DFT results

1. FePd2SeS (Ima2): PBEsol mean nearest-neighbour (NN) distance of sulfur for a coordination number of 7 2.471 Å
2. Ca10N4SeS3 (P1, #1): HSE06 mean nearest-neighbour (NN) distance of sulfur for a coordination number of 7 2.902 Å